First-principles data

Formula; Symmetry; Case; Functional; Remark; Fermi velocity averaged over the Fermi surface [×10⁵ m/s]
Pd5CdSe (palladium cadmium selenide); P4/mmm; DFT-r2SCAN optimised crystal structure; r2SCAN; -; 4.93
B2 AuMg; -; DFT-r2SCAN optimised crystal structure; r2SCAN; -; 14.5
Mg-Cd compound MgCd; Pmma; r²SCAN geometry, b < a < c setting; r2SCAN+SOC; -; 12.1
Pt-Cu-In compound Pt2CuIn; P4/mmm; DFT-r2SCAN optimised crystal structure; HSE06; -; 10.4
Pt2Te3; R-3m; r2SCAN structure; r2SCAN; without dispersion, so weakly bound layers or chains may lie too far apart; 6.21
Zr2Rh; I4/mcm; r2SCAN structure; HSE06; the lattice has imaginary phonons at 295 K in one or more functionals; 3.44
SrAu2In2; Pnma; r2SCAN structure, axes b < a < c; r2SCAN+SOC; -; 5.68
Ba-In compound BaIn; Cmcm; r²SCAN meta-GGA geometry, axes labelled b, a, c from longest to shortest; r2SCAN+SOC; -; 4.97
IrCuAl2; Cmme; r2SCAN structure, axes a < c < b; r2SCAN; -; 5.80
Zr2NiAs2 (zirconium nickel arsenide); P63/mmc; DFT-r2SCAN optimised crystal structure; PBEsol; -; 4.84
melonite (nickel ditelluride); -; DFT-r2SCAN optimised crystal structure; HSE06; without dispersion, so weakly bound layers or chains may lie too far apart; 7.77
Ir2LaB2C; I4/mmm; DFT-r2SCAN optimised crystal structure; r2SCAN; -; 5.96
Mg5In2; Ibam; r2SCAN structure, axes c < a < b; PBEsol; -; 8.76
tetragonal dimolybdenum boride; I4/mcm; DFT-r2SCAN optimised crystal structure; LAK; the lattice has imaginary phonons at 295 K in one or more functionals; 5.39
Zr7P4; C2/m; r2SCAN structure, axes b < c < a; r2SCAN+SOC; -; 2.61
face-centered cubic lead; -; DFT-r2SCAN optimised crystal structure; r2SCAN; -; 14.9